Computed values

non-spin-polarized r2SCAN+rVV10//rev-vdW-DF2 gives COH* → CO* + H* on Pt(111) (remark: the same calculation in rev-vdW-DF2 missed its lab check; these minima needn't be the lowest) a forward activation energy from the local minimum immediately preceding the transition state of 0.993 eV and a reverse reaction barrier, Eb,rev, from the minimum reached by downhill relaxation from the TS to the product side of 1.272 eV.

non-spin-polarized r2SCAN+rVV10//rev-vdW-DF2 predicts that splitting of AlI3* into AlI2* and I* on the Ni2Al3(10-11) facet (remark: the same calculation in rev-vdW-DF2 missed its lab check; these minima needn't be the lowest) has a forward activation energy from the local minimum immediately preceding the transition state of 0.326 eV and a reverse reaction barrier, Eb,rev, from the minimum reached by downhill relaxation from the TS to the product side of 0.189 eV.

non-spin-polarized r2SCAN+rVV10//rev-vdW-DF2 predicts that the reaction AlBrCl* → AlCl* + Br* on D023-ZrAl3(110) (remark: the same calculation in rev-vdW-DF2 missed its lab check; these minima needn't be the lowest) has a forward activation energy from the local minimum immediately preceding the transition state of 0.220 eV and a reverse reaction barrier, Eb,rev, from the minimum reached by downhill relaxation from the TS to the product side of 0.178 eV.

non-spin-polarized r2SCAN+rVV10//rev-vdW-DF2 gives the reaction Si3H8* + F* → SiH3SiH2SiH2* + HF* on C49-TiSi2(021) (remark: the same calculation in rev-vdW-DF2 missed its lab check; these minima needn't be the lowest) a forward activation energy from the local minimum immediately preceding the transition state of 1.207 eV and a reverse reaction barrier, Eb,rev, from the minimum reached by downhill relaxation from the TS to the product side of 1.661 eV.

non-spin-polarized r2SCAN+rVV10//rev-vdW-DF2 predicts that splitting of Hf(NH2)Cl* into Hf(NH)Cl* and H* on the HfN(100) facet (remark: the same calculation in rev-vdW-DF2 missed its lab check; these minima needn't be the lowest) has a forward activation energy from the local minimum immediately preceding the transition state of 0.828 eV and a reverse reaction barrier, Eb,rev, from the minimum reached by downhill relaxation from the TS to the product side of 1.756 eV.

non-spin-polarized r2SCAN+rVV10//rev-vdW-DF2 predicts that HCOOH* → COOH* + H* on Ir(100) (remark: the same calculation in rev-vdW-DF2 missed its lab check; these minima needn't be the lowest) has a forward activation energy from the local minimum immediately preceding the transition state of 0.086 eV and a reverse reaction barrier, Eb,rev, from the minimum reached by downhill relaxation from the TS to the product side of 1.173 eV.